DFT results

Within r²SCAN+rVV10//rev-vdW-DF2, cyclo[CCH₂CH₂CHCHCH₂CH₂CH]_ad + O_ad → cyclo[CCH₂CH₂CHCHCH₂CHCH]_ad + OH_ad on the (100) surface of Rh (remark: the same calculation in rev-vdW-DF2 missed its lab check) is found to have an ETS − EIS, with the reactants adsorbed separately as the initial state of 1.12 eV.

the reaction MoCp(CO)2(NO)* + O* → MoCp(CO)(NO)* + CO2* on Mo(321) precovered with 10.8 O per nm² (periodic surface cell of 1.67 square nanometres) was studied in RPBE//rev-vdW-DF2 (remark: the barrier may be too high, as the path starts above the reactants' lowest state; the layer rearranges into a higher form than its reference, and a lower one may exist), where its ETS − EIS, with the reactants adsorbed separately as the initial state equals 2.60 eV.

the reaction IrF6* + B* → IrF5* + BF* on Ir(111) precovered with 21.3 B per nm² (1.03 nm² cell) was studied in rev-vdW-DF2 (remark: this method missed its lab check on clean surfaces' barriers; the surface itself rearranges; an adsorbed state may be short-lived; the search may have missed a lower arrangement of the layer; the barrier may be too low, as DFT didn't follow the whole path; only an estimate, as no saddle converged), where its ETS − EIS, with the reactants adsorbed separately as the initial state equals 1.02 eV.

the reaction RuCl₄* + Zn* → RuCl₃* + ZnCl* on Ru(0001) precovered with 15.7 Zn per nm² (periodic surface cell of 1.02 square nanometres) was studied in optB88-vdW//rev-vdW-DF2 (remark: the same calculation in rev-vdW-DF2 missed its lab check on clean surfaces' barriers; the path's real top is probably higher; the barrier may be too low, as DFT didn't follow the whole path; only an estimate, as no saddle converged), where its ETS − EIS, with the reactants adsorbed separately as the initial state equals 0.29 eV.